DFT results

According to r2SCAN ΔSCF, Cd-site Re in sphalerite-type CdTe (charge +1, atom: Te with 1 Re at 2.60 Å and 3 Cd at 2.93 Å, 2.6 Å from the defect) (remark: such values missed their lab check, which had only other elements) has a ΔE<sub>B</sub>(Te 3d) relative to the perfect crystal of 0.58 eV, an initial-state Te 3d binding-energy shift with respect to the pristine crystal of 0.68 eV and a screening contribution to the Te 3d binding-energy shift with respect to the pristine crystal of -0.10 eV.